Formula, Case, Theory, Remark, "Overall reaction energy, normalized per atom removed [eV]"
5-fold site on the FeF₃(011̄2) surface, "reaction Fe* + 3 F* + HBr(g) → Fe vacancy + FeF2Br(g) + HF(g) at a top Fe atom (originally bonded to 5 F), 1.33 nm² supercell", ωB97M-V//r2SCAN+rVV10, r2SCAN+rVV10 missed its lab check on which materials etch, 4.54
α-AlF3(01-12) at its sixfold site, "reaction Al* + 3 F* + 2 NH3(g) → Al vacancy + AlF(NH2)2(g) + 2 HF(g) at a top Al atom (originally bonded to 6 F), 1.92 nm² cell", r2SCAN+rVV10, this method missed its lab check on which materials etch, 7.65